DFT results

a layer of atomic O on the Ru(10-11) surface (10.6 O atoms/nm²) was studied in BEEF-vdW on rescaled rev-vdW-DF2 geometries (remark: the same calculation in rev-vdW-DF2 missed its lab check on pure metals), where its average O adsorption energy referenced to gaseous H$_{2}$O less H$_{2}$, negative if exothermic equals 0.01 eV.